Simulation summary

Within r²SCAN, a neutral Nb antisite on the Mo site (NbMo) (site 2 of 5) in Nb3Mo5CN7 (Pm) (32-atom cell) is found to have a density of states within about 0.4 eV of the Fermi level of 0.281 states/eV per atom.
Within rVV10, Hf3TiS2Se6 (C2/m) is found to have a density of states within about 0.4 eV of the Fermi level of 0.180 states/eV per atom.
Cu-site Au (AuCu) (site 2 of 2) in Ag5Cu3 (Pmm2) (1 in 12) was studied in BEEF-vdW, where its density of states within about 0.4 eV of the Fermi level equals 0.269 states/eV per atom.
Within MS-B86bl, Ag-site Cd (CdAg) in SrMg4AgZn2 (R-3m) (1 in 4) is found to have a density of states within about 0.4 eV of the Fermi level of 0.408 states/eV per atom.
Within r2SCAN+SOC, a neutral As self-interstitial (As(i)) in Ca2Cu2AsSb (P-6m2) (24-atom cell) is found to have a density of states within about 0.4 eV of the Fermi level of 0.252 states/eV per atom.
Within N12, a neutral Ti vacancy (VTi) (site 4 of 4) in Ti2CuAl (P3m1) (32-atom cell) is found to have a density of states within about 0.4 eV of the Fermi level of 0.949 states/eV per atom.
Hg-site In (InHg) in MnHgTe2 (R-3m) (1 in 7) was studied in r²SCAN (remark: doubtful: it relaxed to a cell whose proportions differ from the given one's by over 8%), where its density of states within about 0.4 eV of the Fermi level equals 0.443 states/eV per atom, its spin polarisation near the Fermi level equals 31.04 %, its net spin moment of the cell equals 27.03 μB and its largest spin moment on one atom equals 4.171 μB.
Within TASK, Zr3NiLiCuAl3 (P-62c) is found to have a density of states within about 0.4 eV of the Fermi level of 0.496 states/eV per atom.
A neutral Ba vacancy (VBa) in Ba2Ag4SnGe3 (P-4m2) (30-atom cell) was studied in HSE12, where its density of states within about 0.4 eV of the Fermi level equals 0.416 states/eV per atom.
Within PBEsol, Te substituting for B (site 2 of 3) in hP12-WB2 (P63/mmc) (1 in 32) is found to have a density of states within about 0.4 eV of the Fermi level of 0.306 states/eV per atom.
In2Ga2STe3 (R3m) was studied in r²SCAN, where its density of states within about 0.4 eV of the Fermi level equals 0.354 states/eV per atom.
Ni-site Mn (MnNi) (next to 4 Al and 8 Ni) in Ni5Al3 (Cmmm) (1 in 20) was studied in LDA, where its density of states within about 0.4 eV of the Fermi level equals 0.523 states/eV per atom, its spin polarisation near the Fermi level equals -8.57 %, its net spin moment of the cell equals 3.231 μB and its largest spin moment on one atom equals 2.989 μB.
A neutral Ge antisite on the vanadium site (Ge(V)) in TaVGe (P4/nmm) (24-atom cell) was studied in BEEF-vdW, where its density of states within about 0.4 eV of the Fermi level equals 0.576 states/eV per atom.
Within LAK, Hf5Al (P-62m) is found to have a density of states within about 0.4 eV of the Fermi level of 0.638 states/eV per atom.
Within r2SCAN+SOC, Pt-site Y (YPt) in NiAs-type PtSn (P63/mmc) (1 in 16) is found to have a density of states within about 0.4 eV of the Fermi level of 0.411 states/eV per atom.
Te-site Sb (SbTe) in Pd7SnP2Te2 (I4/mmm) (1 in 4) was studied in r²SCAN (remark: doubtful: the average over energy may be far from the value at the Fermi level itself, and can even change the other way), where its density of states within about 0.4 eV of the Fermi level equals 0.378 states/eV per atom.
A neutral As vacancy (VAs) in As2Te5 (C2/m) (35-atom cell) was studied in vdW-DF, where its density of states within about 0.4 eV of the Fermi level equals 0.336 states/eV per atom.
Bi substituting for W in WMnFe4 (F-43m) (1 in 4) was studied in PBEsol, where its density of states within about 0.4 eV of the Fermi level equals 1.073 states/eV per atom, its spin polarisation near the Fermi level equals -15.83 %, its net spin moment of the cell equals 38.66 μB and its largest spin moment on one atom equals 3.050 μB.
Within r2SCAN+SOC, Mg10LaPd2 (P-1) is found to have a density of states within about 0.4 eV of the Fermi level of 0.490 states/eV per atom.
Within PBEsol, Co-site Au (AuCo) (site 3 of 5) in Ru3Rh2Co5 (P3m1) (6.67% Au) is found to have a density of states within about 0.4 eV of the Fermi level of 1.203 states/eV per atom, a spin polarisation near the Fermi level of -4.12 %, a net spin moment of the cell of 19.23 μB and a largest spin moment on one atom of 1.748 μB.
Within HSE06, a neutral Cu antisite on the Co site (CuCo) in IrCoCu2Al6 (P3m1) (40-atom cell) is found to have a density of states within about 0.4 eV of the Fermi level of 0.186 states/eV per atom.
Pt-site Au (AuPt) in PtPdGe4 (R-3m) (1 in 4) was studied in r²SCAN, where its density of states within about 0.4 eV of the Fermi level equals 0.405 states/eV per atom.
A neutral Ta vacancy (VTa) in LaTa2N4 (Cmcm) (42-atom cell) was studied in HSE03, where its density of states within about 0.4 eV of the Fermi level equals 0.038 states/eV per atom.
Within LDA, Se-site I (ISe) (site 2 of 5) in Ti2Sn3Se10 (P-1) (1 in 20) is found to have a density of states within about 0.4 eV of the Fermi level of 0.356 states/eV per atom.